Simulation summary

MgZnP$_4$ (P2$_1$/c, monoclinic) by HSE → calculated band gap 1.58 eV
Ti$_5$Ta$_2$Si$_2$N$_{10}$ (R-3m, rhombohedral), no spin by r²SCAN → calculated band gap 0.00 eV
SrCa$_2$Sn$_2$O$_7$ (Cmc2$_1$, orthorhombic) by G0W0 with spin-orbit coupling → calculated band gap 4.87 eV
Rb8Hg2In5VTe16 (P-42m) by HSE → calculated band gap 1.24 eV
Sr$_3$PtSn$_2$O$_9$ (P2$_1$/c, monoclinic) by HSE → calculated band gap 2.80 eV
Si$_4$SeS$_7$ (C2, monoclinic) by r²SCAN → calculated band gap 1.78 eV
Rb$_3$Zr$_2$I$_7$ (P2/m, monoclinic) by HSE → calculated band gap 0.86 eV
TlInCl$_2$ (P2$_1$3, cubic) by HSE → calculated band gap 2.20 eV
InAl$_3$P$_4$ (Pmn2$_1$, orthorhombic) by DD-RSH-CAM with spin-orbit coupling → calculated band gap 2.60 eV
BaCe$_2$O$_4$ (Cmcm, orthorhombic) by r²SCAN → calculated band gap 0.00 eV
Pr$_2$NiSb$_2$ (I-42d, tetragonal) by HSE (remark: 4f levels left out) → calculated band gap 0.00 eV
ScB$_3$C$_3$ (P-62m, hexagonal) by HSE → calculated band gap 0.98 eV
Cs$_2$HfTe$_3$ (P2$_1$/c, monoclinic) by r2SCAN+rVV10 → calculated band gap 0.54 eV
Mg2CdTeSe2 (Cmc21) by HSE → calculated band gap 2.82 eV
LiBiO$_3$ (Pccn, orthorhombic) by HSE → calculated band gap 1.70 eV; vs lab value: band gap = 1.63 eV
SiC (Ima2, orthorhombic) by HSE → calculated band gap 2.65 eV; vs lab value: SiC (8H, P63mc): band gap = 2.86 eV (indirect, exciton gap)
Ba$_{24}$Co$_7$O$_{36}$(NO$_4$) (P-4m2, tetragonal) by r2SCAN+U → calculated band gap 0.84 eV
RbCrGeSe$_2$S$_2$ (R3, rhombohedral) by HSE → calculated band gap 1.66 eV
MgHfN$_2$ (Fd-3m, cubic), no spin by HSE → calculated band gap 1.90 eV
YScO$_3$ (Pnma, orthorhombic) by HSE → calculated band gap 6.33 eV; vs lab value: YScO3 (amorphous): band gap = 6.0 eV (film)
PbLaMgTaO$_6$ (R3, rhombohedral) by HSE → calculated band gap 4.70 eV
BeI$_2$ (Ibam, orthorhombic) by HSE06+D3 → calculated band gap 4.65 eV
Li$_3$Zn$_4$NbS$_8$ (P-4, tetragonal) by HSE → calculated band gap 2.18 eV
HgScIO$_6$ (P-31c, trigonal) by HSE → calculated band gap 2.61 eV